Simulation summary

With r2SCAN, we obtain for orthorhombic V-Ir-Pt compound V5Ir2Pt4 [Pbam, #55] an electric field gradient (EFG) Vzz at iridium nuclei of -5.92 ×10²¹ V/m², an EFG asymmetry parameter η at the Ir site of 0.62, an absolute value of eQV_zz/h at the iridium nucleus of 117 MHz and a frequency of the uppermost Ir NQR line of 62.1 MHz.
Calculations on tetragonal Ag-Au-Bi compound AgAu2Bi [P4/mmm, #123] with r2SCAN yield an electric field gradient (EFG) Vzz at gold nuclei of -4.66 ×10²¹ V/m², an EFG asymmetry parameter η at the Au site of 0.54, an absolute value of eQV_zz/h at the gold nucleus of 61.6 MHz and a frequency of the uppermost Au NQR line of 32.3 MHz.
Calculations on triclinic NaAu(CN3S2)2·3H2O [P-1, #2] with r2SCAN+rVV10 yield an electric field gradient (EFG) Vzz at sodium nuclei of -0.39 ×10²¹ V/m², an electric field gradient (EFG) Vzz at gold nuclei of -51.9 ×10²¹ V/m² and an EFG asymmetry parameter η at the Au site of 0.25.
Calculations on Zr2PdPt [Pmn21] with r2SCAN yield an electric field gradient (EFG) Vzz at platinum nuclei of 25.2 ×10²¹ V/m² and an EFG asymmetry parameter η at the Pt site of 0.08.
With r2SCAN, we obtain for tetragonal Au-Zn-Ga compound Au4Zn3Ga [I4/mmm, #139] an electric field gradient (EFG) Vzz at gold nuclei of 2.84 ×10²¹ V/m², an EFG asymmetry parameter η at the Au site of 0.54, an absolute value of eQV_zz/h at the gold nucleus of 37.5 MHz and a frequency of the uppermost Au NQR line of 19.7 MHz.
Calculations on CaPtSi [P21/c] with r2SCAN yield an electric field gradient (EFG) Vzz at platinum nuclei of 33.8 ×10²¹ V/m² and an EFG asymmetry parameter η at the Pt site of 0.13.
Calculations on Sr3Al [Cmcm] with r2SCAN yield an electric field gradient (EFG) Vzz at aluminum nuclei of 2.08 ×10²¹ V/m², an EFG asymmetry parameter η at the Al site of 0.72, an absolute value of eQV_zz/h at the aluminum nucleus of 7.37 MHz and a frequency of the uppermost Al NQR line of 2.04 MHz.
Calculations on tetragonal Hf-V-Pt compound HfVPt6 [P4/mmm, #123] with r2SCAN yield an electric field gradient (EFG) Vzz at hafnium nuclei of -0.92 ×10²¹ V/m², an absolute value of eQV_zz/h at the hafnium nucleus of 75.0 MHz and a frequency of the uppermost Hf NQR line of 16.1 MHz.
Calculations on tetragonal zirconium titanium gold oxide (Zr2TiAuO) [P4/mmm, #123] with r2SCAN yield an electric field gradient (EFG) Vzz at gold nuclei of -7.94 ×10²¹ V/m², an EFG asymmetry parameter η at the Au site of 0.13, an absolute value of eQV_zz/h at the gold nucleus of 105 MHz and a frequency of the uppermost Au NQR line of 52.6 MHz.
Calculations on orthorhombic yttrium nickel selenide (Y3NiSe2) [Immm, #71] with r2SCAN yield an electric field gradient (EFG) Vzz at nickel nuclei of -4.37 ×10²¹ V/m², an EFG asymmetry parameter η at the Ni site of 0.16, an absolute value of eQV_zz/h at the nickel nucleus of 17.1 MHz, a frequency of the uppermost Ni NQR line of 8.59 MHz, an electric field gradient (EFG) Vzz at selenium nuclei of 2.99 ×10²¹ V/m² and an EFG asymmetry parameter η at the Se site of 0.48.
With r2SCAN, we obtain for tetragonal Sr-Ca-La-Ir compound Sr2CaLaIr [P4/mmm, #123] an electric field gradient (EFG) Vzz at lanthanum nuclei of -7.64 ×10²¹ V/m², an absolute value of eQV_zz/h at the lanthanum nucleus of 38.0 MHz and a frequency of the uppermost La NQR line of 8.15 MHz.
With r2SCAN, we obtain for tetragonal La-Ir compound La4Ir [I41/amd, #141] an electric field gradient (EFG) Vzz at lanthanum nuclei of 6.70 ×10²¹ V/m², an EFG asymmetry parameter η at the La site of 0.79, a frequency of the uppermost La NQR line of 6.68 MHz, an electric field gradient (EFG) Vzz at iridium nuclei of -54.5 ×10²¹ V/m² and an EFG asymmetry parameter η at the Ir site of 0.00.
With r2SCAN, we obtain for orthorhombic Ca-Ir-Ga compound Ca3IrGa2 [Pnma, #62] an electric field gradient (EFG) Vzz at iridium nuclei of 13.9 ×10²¹ V/m², an EFG asymmetry parameter η at the Ir site of 0.41, an absolute value of eQV_zz/h at the iridium nucleus of 275 MHz and a frequency of the uppermost Ir NQR line of 141 MHz.
Calculations on Zr4AuC2P [P-6m2] with r2SCAN yield an electric field gradient (EFG) Vzz at gold nuclei of -21.4 ×10²¹ V/m², an EFG asymmetry parameter η at the Au site of 0.00, an absolute value of eQV_zz/h at the gold nucleus of 283 MHz, a frequency of the uppermost Au NQR line of 141 MHz and an electric field gradient (EFG) Vzz at carbon nuclei of 0.08 ×10²¹ V/m².
With r2SCAN, we obtain for tetragonal Ca-Nb-V-Ir compound CaNbVIr2 [I-4m2, #119] an electric field gradient (EFG) Vzz at iridium nuclei of -26.6 ×10²¹ V/m², an EFG asymmetry parameter η at the Ir site of 0.08, an absolute value of eQV_zz/h at the iridium nucleus of 525 MHz and a frequency of the uppermost Ir NQR line of 263 MHz.
Calculations on monoclinic silver bismuth gold selenide (AgBiAuSe3) [P21/m, #11] with r2SCAN+rVV10 yield an electric field gradient (EFG) Vzz at silver nuclei of -4.36 ×10²¹ V/m² and an EFG asymmetry parameter η at the Bi site of 0.06.
With r2SCAN, we obtain for Ti2Mn2RhIrGe2 [P-4m2] an electric field gradient (EFG) Vzz at iridium nuclei of -0.47 ×10²¹ V/m², an EFG asymmetry parameter η at the Ir site of 0.00, an absolute value of eQV_zz/h at the iridium nucleus of 9.29 MHz and a frequency of the uppermost Ir NQR line of 4.64 MHz.
Calculations on monoclinic Sr-Ag-Au compound Sr8Ag2Au [C2/m, #12] with r2SCAN yield an electric field gradient (EFG) Vzz at gold nuclei of 5.71 ×10²¹ V/m², an EFG asymmetry parameter η at the Au site of 0.61, an absolute value of eQV_zz/h at the gold nucleus of 75.5 MHz and a frequency of the uppermost Au NQR line of 40.0 MHz.
Calculations on tetragonal AgSbSe2 (silver antimony selenide) [I41/amd, #141] with r2SCAN yield an electric field gradient (EFG) Vzz at silver nuclei of 3.57 ×10²¹ V/m², an electric field gradient (EFG) Vzz at antimony nuclei of 5.03 ×10²¹ V/m², an EFG asymmetry parameter η at the Sb site of 0.00, an absolute value of eQV_zz/h at the antimony nucleus of 66.0 MHz and a frequency of the uppermost Sb NQR line of 19.8 MHz.
With r2SCAN+rVV10, we obtain for Cs3RbAu2P2 [Pm] an electric field gradient (EFG) Vzz at gold nuclei of -60.5 ×10²¹ V/m² and an EFG asymmetry parameter η at the Au site of 0.04.
Calculations on tetragonal Ta-Fe-Ir compound TaFeIr2 [P4/mmm, #123] with r2SCAN yield an electric field gradient (EFG) Vzz at iridium nuclei of 14.1 ×10²¹ V/m², an EFG asymmetry parameter η at the Ir site of 0.29, an absolute value of eQV_zz/h at the iridium nucleus of 278 MHz and a frequency of the uppermost Ir NQR line of 141 MHz.
With r2SCAN, we obtain for Ti4Ir7Si6 [Im-3m] an electric field gradient (EFG) Vzz at silicon nuclei of 0.07 ×10²¹ V/m² and an EFG asymmetry parameter η at the Si site of 0.00.
With r2SCAN, we obtain for orthorhombic Zr-Rh-Pt-Au compound ZrRhPtAu [Pmmm, #47] an electric field gradient (EFG) Vzz at platinum nuclei of 11.7 ×10²¹ V/m², an EFG asymmetry parameter η at the Pt site of 0.86, an electric field gradient (EFG) Vzz at gold nuclei of -7.84 ×10²¹ V/m², an EFG asymmetry parameter η at the Au site of 0.34, an absolute value of eQV_zz/h at the gold nucleus of 104 MHz and a frequency of the uppermost Au NQR line of 52.8 MHz.
Calculations on tetragonal Ca-Hf-Pt compound Ca3HfPt4 [P4/mmm, #123] with r2SCAN yield an electric field gradient (EFG) Vzz at hafnium nuclei of 11.3 ×10²¹ V/m², an absolute value of eQV_zz/h at the hafnium nucleus of 923 MHz and a frequency of the uppermost Hf NQR line of 198 MHz.
Calculations on monoclinic Y-Pd-Au compound YPd8Au2 [C2/m, #12] with r2SCAN yield an electric field gradient (EFG) Vzz at gold nuclei of -1.09 ×10²¹ V/m², an EFG asymmetry parameter η at the Au site of 0.58, an absolute value of eQV_zz/h at the gold nucleus of 14.5 MHz and a frequency of the uppermost Au NQR line of 7.63 MHz.
Calculations on tetragonal Sc-Ir-Ga compound ScIr2Ga [P4/mmm, #123] with r2SCAN yield an electric field gradient (EFG) Vzz at iridium nuclei of -14.6 ×10²¹ V/m² and an EFG asymmetry parameter η at the Ir site of 0.00.
Calculations on hexagonal Zr-Ta-Ir compound Zr2Ta3Ir [P63/mmc, #194] with r2SCAN yield an electric field gradient (EFG) Vzz at iridium nuclei of -7.36 ×10²¹ V/m², an EFG asymmetry parameter η at the Ir site of 0.00, an absolute value of eQV_zz/h at the iridium nucleus of 145 MHz and a frequency of the uppermost Ir NQR line of 72.6 MHz.
With r2SCAN+rVV10, we obtain for monoclinic yttrium gold sulfide (YAuS2) [C2/c, #15] an electric field gradient (EFG) Vzz at gold nuclei of -48.2 ×10²¹ V/m², an EFG asymmetry parameter η at the Au site of 0.11, an absolute value of eQV_zz/h at the gold nucleus of 637 MHz and a frequency of the uppermost Au NQR line of 319 MHz.
With r2SCAN, we obtain for rhombohedral Sc-Ni-Pt-Zn compound Sc4NiPt2Zn [R-3m, #166] an electric field gradient (EFG) Vzz at platinum nuclei of 0.57 ×10²¹ V/m² and an EFG asymmetry parameter η at the Pt site of 0.00.
Calculations on tetragonal Pt-Ni-In compound Pt2NiIn [P4/mmm, #123] with r2SCAN yield an electric field gradient (EFG) Vzz at platinum nuclei of -13.4 ×10²¹ V/m² and an EFG asymmetry parameter η at the Pt site of 0.84.
With r2SCAN, we obtain for trigonal Ca-Pt compound Ca3Pt2 [P-3m1, #164] an electric field gradient (EFG) Vzz at platinum nuclei of -0.34 ×10²¹ V/m² and an EFG asymmetry parameter η at the Pt site of 0.00.
With r2SCAN, we obtain for rhombohedral Sr-Pt-Zn compound Sr2Pt2Zn15 [R-3m, #166] an electric field gradient (EFG) Vzz at platinum nuclei of 2.93 ×10²¹ V/m² and an EFG asymmetry parameter η at the Pt site of 0.00.